Formula	Symmetry	System	Method	Remark	Result
SrTeF₆	C2/m	(010) slab, film 9.5 angstroms in thickness	DFT (r2SCAN)	-	ionization potential 6.51 eV
AlB2-type yttrium diboride	-	(101̄1) slab, film 20.5 angstroms in thickness	DFT (LDA)	-	density of states within about 0.2 eV of the Fermi level 0.334 states/eV per atom
Ta₂IrAl₃	P6₃/mmc	-	DFT (r2SCAN)	-	formation energy -0.65 eV/atom
MnPtF₆	R3̄	-	PBEsol+DMFT	not the ground state	largest lasting moment of a d shell in the paramagnet 4.858 μB; largest instantaneous moment of a d shell 4.872 μB
KLaGeSe4	P21	neutral La vacancy, 28-atom cell, from the pure elements	r²SCAN+SOC	doubtful: it includes the strain energy of another functional's geometry	formation energy 8.30 eV
Na₃LiBe₄Sb₄	I4mm	-	DFT (PBEsol)	-	longitudinal speed of sound in a polycrystal 3.778 km/s; transverse speed of sound in a polycrystal 2.122 km/s; elastic Debye temperature 256.5 K
roterbärite (CuPdBiSe₃)	-	(010) slab, film 7.9 angstroms in thickness	HISS	-	calculated smallest direct gap 0.940 eV
Sc₃TiFe₈	R3m	neutral Fe vacancy (VFe) (site 4 of 4), cell size N_atoms = 36	r²SCAN+rVV10	doubtful	density of states within about 0.4 eV of the Fermi level 0.569 states/eV per atom; spin polarisation near the Fermi level -32.45 %; net spin moment of the cell 39.45 μB; largest spin moment on one atom 2.648 μB